First-principles data

r²SCAN predicts that MoPtAl2 in P4/mmm has a DOS near EF (about ±0.2 eV) of 0.681 states/eV per atom and an average vF of 3.193 10⁵ m/s. WC predicts that AgCu5 in P4/mmm has a DOS near EF (about ±0.2 eV) of 0.294 states/eV per atom. HSE predicts that SnIn2Ag in Cm (remark: doubtful: it includes the strain energy of another functional's geometry) has an enthalpy of formation of 0.08 eV per atom. GGA-PBEsol gives WHg2MgN4 in I-42m (remark: doubtful) an εs of 30.0.